Simulation summary

Mg$_2$CdZn$_2$O$_5$ [R3m, No. 160]
functional: r²SCAN
formation energy per atom: -2.0 eV per atom

NaLi$_3$HfS$_4$ [P$\bar{4}$3m, No. 215]
functional: vdW-DF3-opt1
formation energy per atom: -1.5 eV per atom

ZrNbVN$_3$ [P6$_3$22, No. 182]
functional: PBEsol
formation energy per atom: -1.2 eV per atom

TiRe [Pm$\bar{3}$m, No. 221]
functional: AM05
formation energy per atom: -0.4 eV per atom

Pt3Se4Te2 [P3m1]
functional: HSE06+D3(BJ)
formation energy per atom: -0.5 eV per atom

TiIrRhCu [F$\bar{4}$3m, No. 216]
functional: r²SCAN
formation energy per atom: -0.5 eV per atom

WRuN$_2$ [P3m1, No. 156]
functional: PBEsol
formation energy per atom: 0.1 eV per atom

LiZrIrPb [F$\bar{4}$3m, No. 216]
functional: PBEsol
formation energy per atom: -0.5 eV per atom

Ba3La4O9 [R3]
functional: r2SCAN+D3(BJ)
remark: doubtful: it includes the strain energy of another functional's geometry
formation energy per atom: -3.3 eV per atom

Li$_4$Te$_3$S [P1, No. 1]
functional: PBEsol
formation energy per atom: -0.7 eV per atom

AuSbSe$_2$ [R$\bar{3}$m, No. 166]
functional: N12
formation energy per atom: 0.0 eV per atom

D022 TaPt3 [I4/mmm]
functional: r²SCAN
formation energy per atom: -0.8 eV per atom

Zr$_2$GaSb$_3$ [P$\bar{4}$m2, No. 115]
functional: rVV10
remark: doubtful: it includes the strain energy of another functional's geometry
formation energy per atom: -0.5 eV per atom

AuIn$_3$ [Pmm2, No. 25]
functional: PET-MAD-S 1.6 (machine-learned potential)
formation energy per atom: 0.0 eV per atom

Cs$_2$AuF [R$\bar{3}$m, No. 166]
functional: PBEsol
formation energy per atom: -1.4 eV per atom

ZrHf$_2$CuN [P4/mmm, No. 123]
functional: PBEsol
formation energy per atom: -0.8 eV per atom